ωB97M-V//ωB97X-D3(BJ) predicts that gaseous CF2BrI (name: bromodifluoroiodomethane) has a vertical ionization energy of 10.07 eV and an adiabatic ionization energy of 9.92 eV.

LAK + Landauer transport gives Ta at the Σ19 (116)[1-10] symmetric tilt grain boundary in bcc Mo (substituting for Mo, 3.27 solute atoms per nm²) (remark: the same calculation in r2SCAN missed its lab check on pure metals' clean boundaries; may not be converged) a specific resistance added to the clean boundary's of -0.135 fΩ m², a specific resistance of 0.762 fΩ m², a mean electron reflection probability of 47.7 % and a Landauer conductance per area of 0.6259 ×10¹⁵ S/m².

rev-vdW-DF2//r2SCAN+rVV10 gives the reaction NH3(g) + C2H5* → NH2* + C2H6(g) (exchange with a surface group; the molecule's H atom bonds to the surface group's C atom, and the rest of the molecule stays on the surface) at a surface Ga atom on otherwise H-terminated GaN(0001) (0.75 ML H coverage, H on an adjacent Ga, 1.05 nm² surface cell) (remark: not checked against measurements) an activation barrier (from the adsorbed state) of 1.78 eV, a transition-state energy (relative to the separated reactants) of 0.07 eV and a reverse barrier (from the adsorbed products) of 1.07 eV.

optB88-vdW//rev-vdW-DF2 gives Al(N(CH₃)₂)2F* on IrAl(110) with mixed Al/Ir termination (remark: the same calculation in rev-vdW-DF2 missed its lab check) an adsorption energy (negative if bound) of -3.14 eV and a formation energy (against Al(s), CH4(g), NH3(g), HF(g) and H2(g)) of -1.51 eV.

rev-vdW-DF2//r2SCAN+rVV10 gives the reaction In(CH3)3(g) + H* → In(CH3)2* + CH4(g) (exchange with a surface group; the molecule's C atom bonds to the surface group's H atom, and the rest of the molecule stays on the surface) at a surface P atom on H-covered 2×2 InP(001) surface (1.39 nm² periodic cell with one H atom on every dimer) (remark: not checked against measurements) an adsorption energy before reaction (negative if bound) of -0.84 eV, a reaction energy (from the separated reactants to the separated products) of -1.63 eV and a reaction energy (from the separated reactants to the adsorbed products, before desorption) of -1.25 eV.

r2SCAN meta-GGA predicts that Ti-doped polar orthorhombic ZrO₂ (Pca2₁) with Ti on 9.38% of cation sites (stress-free, one Zr₂₉Ti₃O₆₄ SQS, monodomain, 1 = long axis, 3 = polarization direction with fluorite as the nonpolar reference) (remark: not checked against measurements) has a piezoelectric constant d33 of -2.5 pm/V, a piezoelectric constant d31 of -10.7 pm/V, a piezoelectric constant d32 of -3.0 pm/V, a piezoelectric constant d15 of -9.1 pm/V, a piezoelectric constant d24 of 9.4 pm/V and a piezoelectric constant d33,f of a clamped film (along c) of -5.47 pm/V.

B2GP-PLYP-D3(BJ)//ωB97X-D3(BJ) gives the gas-phase dissociative ionization e⁻ + Si(vinyl)Cl3 → Si(vinyl)Cl2⁺ + Cl + 2 e⁻ (remark: not checked against measurements) a thermochemical threshold energy at 0 K of 11.73 eV.

r2SCAN + a Boltzmann size-effect model gives β-WB (Cmcm) ((101) top surface, current in that plane and perpendicular to [10-1], single crystal with fully diffuse surfaces) (remark: not checked against measurements; its bulk resistivity comes from a calculation that missed its lab check) a square-wire resistivity at 295 K (5 nm wide) of 28.0 μΩ cm, a square-wire resistivity at 295 K (10 nm wide) of 19.8 μΩ cm and a square-wire resistivity at 295 K (20 nm wide) of 15.8 μΩ cm.

PBEsol on rescaled r2SCAN geometries predicts that Cu on one Al site paired with F displaced from the center of a second, vacant Al site in aluminum (Fm-3m) (108-site cell, d_pair = 3.36 Å, site-to-site distance 4.88 Å, 2 host neighbors in common, CN(F–Al) = 3) (remark: the same calculation in r2SCAN missed its lab check on indium's pairs in Cu and Ag; takes r2SCAN's k-mesh correction, which is too large for this functional; may include binding to the vacancy beside F; may not be converged with the k-mesh) has a binding energy (positive if they attract) of 0.046 eV.

r2SCAN ΔSCF on r2SCAN+rVV10 geometries gives a surface Hf atom (bonded to 5 O, and to O of the adsorbate; 0.9 Å below the adsorbate-free surface's top heavy atom; one of 2 alike) beside reacted H2O (split into OH (on Hf) and H (on O)) on bare, unpassivated (001) surface of the monoclinic polymorph of HfO₂ (surface coverage 0.95 nm⁻²) (remark: its lab check passed, but had no case like this; the surface is metastable, as it has a lower form; other products may be lower; less sure for a transition metal in a compound) a core-level Hf 4f7/2 binding-energy shift (relative to the substrate's own line) of -0.09 eV, an initial-state part of the Hf 4f7/2 shift (relative to the substrate's own line) of -0.29 eV and a final-state (screening) part of the Hf 4f7/2 shift (relative to the substrate's own line) of 0.20 eV.

HSE06 ΔSCF on r2SCAN+rVV10 geometries predicts that a Hf atom (in C6H20Hf2N3O3; bonded to 3 O, and to 2 O of the surface) of the adsorbed product of the step Hf-O-H* + Hf(NMe2)4 → Hf-O-Hf(NMe2)3* + HNMe2 (earlier: HfCl4 binds at O-H and loses Cl as HCl, then H2O replaces the grafted group's Cl with OH, releasing HCl (three times)) on low-cristobalite SiO₂ (101) facet terminated by single silanols at 4.9/nm² (surface coverage 0.61 nm⁻²) (remark: not checked against measurements; the product may have lower forms; less sure, as electrons probably drifted into a level that the hole pulls down; less sure for a transition metal in a compound) has a core-level Hf 4f7/2 binding-energy shift (relative to Hf bonded to 4 N in gaseous Hf(NMe2)4) of 2.28 eV.

HSE06 ΔSCF on r2SCAN+rVV10 geometries predicts that a Cl atom (in Cl3Hf; bonded to Hf; Cl-Hf 2.32 Å; one of 2 alike) of reacted HfCl4 (split into Cl3Hf (on F and O) and Cl (on Al)) on F/a-Al₂O₃ at 7.2 F atoms nm⁻² (surface coverage 0.90 nm⁻²) (remark: its lab check passed, but had no case like this; one small patch, and a learned potential made the glass; the surface is metastable, as it has a lower form; other products may be lower) has a core-level Cl 2p3/2 binding energy (from the vacuum level of the adsorbate-free surface, calibrated to one measured line) of 205.07 eV.

unimolecular rate theory on ωB97M(2)//PBE0-D3(BJ) gives gaseous SiHCl3 (partial pressure 10 Pa in 100 Pa of N₂) (remark: the same calculation in ωB97M-V missed its lab check on main-group rates) a log10 of the total one-step unimolecular decomposition rate in s⁻¹ (100 °C) of -27.6, a log10 of the total one-step unimolecular decomposition rate in s⁻¹ (200 °C) of -18.8, a log10 of the total one-step unimolecular decomposition rate in s⁻¹ (300 °C) of -13.1, a log10 of the total one-step unimolecular decomposition rate in s⁻¹ (400 °C) of -9.2 and a temperature at which the total one-step unimolecular decomposition rate reaches 0.01 s⁻¹ of 740 °C.

r2SCAN meta-GGA predicts that O-site vacancy in amorphous quaternary In–Ga–Zn–O, In:Ga:Zn = 2:1:1 (remark: a learned potential made the glass; not checked against measurements; the RPA puts such levels lower in energy; some of its traps are shallow in r2SCAN, and may ionise in a larger cell) has a standard deviation over sites of the transition level (+2/0) of 0.34 eV, a standard deviation over sites of the transition level (+2/0, after any downhill hop at each charge) of 0.30 eV and a standard deviation over sites of the transition level (+2/0, with both charges kept at one site) of 0.28 eV.

r2SCAN on r2SCAN+rVV10 geometries gives a surface Si atom (bonded to 3 Co and 3 Si, and to N of the adsorbate; 0.1 Å below the adsorbate-free surface's top heavy atom) beside intact adsorbed NH3 on adsorbate-free CoSi₂(111) cut to expose an intact Si-Co-Si sandwich layer (surface coverage 0.91 nm⁻²) a Bader charge of Si (ground state) of 0.86 e and a Bader charge of Si (with the core hole, counting its charge) of 0.00 e.

r2SCAN on r2SCAN+rVV10 geometries predicts that a C atom (in C4H12NSi; bonded to 3 H and Si; one of 2 alike) of the adsorbed product of the step SiMe2(NMe2)2 → SiMe2(NMe2)* + NMe2* on bare, unpassivated (100) TiN (surface coverage 0.86 nm⁻²) (remark: the product may have lower forms) has a Bader charge of C (ground state) of -0.70 e and a range of the initial-state C 1s shifts over the like atoms (highest less lowest) of 0.20 eV.

HSE06 ΔSCF gives an O atom (bonded to 2 Si at 1.62 to 1.66 Å with an angle of 145°; 3.4 Å from the defect's centre; 0.5 Å into the amorphous SiO2 from the interface) at a Si dangling bond (backed by three Si, a centre of the Pb family) (charge 0; spin moment 1 μB; 1.0 Å into the Si from the interface) in a stack of N-incorporated SiO₂ on Si(110) (remark: atoms' shifts narrowly missed their lab check; one small model of the interface; the mean of any spin-split line) a core-level O 1s binding-energy shift (relative to the same atom without the defect) of 0.01 eV.

ωB97M-V/C-PCM//B3LYP-D4 predicts that the B-O bond-breaking reaction of water with the borosilicate glass model B(OH)₂-OSi(OH)₃ in aqueous solution (aided by NH₃) (extra explicit waters: 3, etchant: 1 M, mechanism: associative) (remark: this method missed its lab check) has a Gibbs energy of the reactant complex relative to the separated reactants (25 °C) of 13.1 kJ/mol, a Gibbs energy of the first transition state relative to the separated reactants (B-O forms and H transfer, 25 °C) of 39.3 kJ/mol, a Gibbs energy of the intermediate relative to the separated reactants (adduct, 25 °C) of 5.8 kJ/mol, a Gibbs energy of the second transition state relative to the separated reactants (B-O breaks, 25 °C) of 46.5 kJ/mol and a Gibbs energy of the product complex relative to the separated reactants (25 °C) of 21.3 kJ/mol.

RPBE//rev-vdW-DF2 gives HI_ads → H_ads + I_ads on I-precovered Ru(0001), with 5.9 × 10^14 I atoms/cm² already on the surface (surface cell area 1.02 nm²) (remark: the clean surface's value is doubtful; the saddle is mainly another motion than the bond's breaking) an energy of the transition state less that on the clean surface, both relative to the gas of 0.54 eV.

r2SCAN+rVV10 gives hydroxylated monoclinic ZrO₂(-111) (4.5 bridging OH per nm²) with adsorbed SiH₃(NiPr₂) (molecular adsorption, coverage 0.75 nm⁻²) (remark: a bond of the surface opens) a shortest bond from adsorbate H to surface Zr of 1.94 Å, a shortest bond from adsorbate Si to surface O of 1.81 Å, a largest change in Si-H bond length on adsorption of 0.260 Å, a largest change in Si-N bond length on adsorption of 0.062 Å and a largest change in C-C bond length on adsorption of 0.011 Å.

r2SCAN meta-GGA predicts that B at a vacancy trap on the Al sublattice of scandium trialuminide (Pm-3m) (boron with 4 Al and 4 Sc in its coordination shell) has a shortest B-Al distance of 2.38 Å, a shortest B-Sc distance of 2.87 Å and a distance of B from the nearest ideal Al site (a vacated one) of 0.69 Å.

HSE06 + a hydrogenic model with r2SCAN's band mass gives a Te-on-As substitution (Te_As) in cubic indium(III) arsenide (F-43m) (remark: spin-orbit coupling matters here, and is left out; this method missed its lab check) a transition level above valence band (+1/0) of 0.43 eV and a transition level below conduction band (+1/0) of 0.00 eV.

r2SCAN with semicore states predicts that an In atom (bonded to 6 O at 2.04 to 2.40 Å) in amorphous mixed oxide of indium, gallium and zinc in the atomic proportions 10:1:1 (quenched structure 4, no defects) (remark: such values missed their lab check, which had only other elements; a learned potential made the glass; the sign means little, as η is near 1) has a quadrupole coupling C_Q of ¹¹⁵In of -175 MHz.

PBE0-D3(BJ)//ωB97X-D3(BJ) predicts that gaseous NbO(OMe)3 (name: trimethoxooxoniobium) (remark: not checked against measurements) has a vertical ionization energy of 9.73 eV, an adiabatic ionization energy of 9.33 eV, an adiabatic electron affinity of 0.04 eV and an anion vertical detachment energy of 1.14 eV.

r2SCAN-D4//ωB97X-D3(BJ) gives the gas-phase ion-pair formation e⁻ + GeCl2(NH2) → GeCl2⁺ + NH2⁻ + e⁻ (remark: not checked against measurements) a thermochemical threshold energy at 0 K of 11.13 eV.

a collision-limit estimate on ωB97M(2)//PBE0-D3(BJ) gives the gas-phase reaction WCl4(NMe2)2 → WCl3(NMe2)2 + Cl (remark: not checked against measurements) a log10 of an upper bound on the high-pressure rate constant in s⁻¹ (200 °C) of -11.1, a log10 of an upper bound on the high-pressure rate constant in s⁻¹ (300 °C) of -6.2 and a log10 of an upper bound on the high-pressure rate constant in s⁻¹ (400 °C) of -2.7.

ωB97M-V//ωB97X-D3(BJ) gives gaseous HfEt(NMe2) (name: (dimethylamido)(ethyl)hafnium) (remark: the spin-orbit correction may lower a closed shell slightly too much) a change in the cation's energy on relaxing from the neutral's geometry (the cation is rearranged) of -0.36 eV.

rev-vdW-DF2 predicts that a bilayer of WSSe (Se-W-S from the bottom) on MoSSe (S-Mo-Se from the bottom) in AbA AbA stacking (stacking listed bottom to top, anions in uppercase, layers strained to a common in-plane lattice constant) (remark: not checked against measurements) has an electrostatic potential step (vacuum above minus below) of 39.9 mV.

r2SCAN+rVV10 gives one Rh atom on a free-standing pristine MoTe₂ monolayer with the trigonal prismatic 1H structure (transition-state structure for through-plane migration across the sheet) a deformation energy of the sheet of 2.76 eV.

HSE06 on r2SCAN geometries predicts that an O atom (bonded to 2 In, 1 Ga and 1 Zn at 1.88 to 2.19 Å) in amorphous form of InGaZnO₄ (quenched structure 2, no defects) (remark: such values missed their lab check; a learned potential made the glass) has a quadrupole coupling C_Q of ¹⁷O of 2.60 MHz.

DD-PBE0 gives Cl on O's site in amorphous In-Ga oxide (In:Ga = 1:2) (at an O site originally bonded to Ga at 1.86 Å, Ga at 1.87 Å, Ga at 2.06 Å, Fermi level at the conduction band minimum, against ½Cl2 and ½O2) (remark: a learned potential made the glass; not checked against measurements; one site in one model; includes a lasting rearrangement of the glass) a formation energy (charge +1) of 1.88 eV and a formation energy (charge -1) of 2.75 eV.

ωB97M-V//ωB97X-D3(BJ) predicts that gaseous CF3CF(CF2)CN (remark: not checked against measurements) has an adiabatic electron affinity (the anion is much stretched) of 2.80 eV.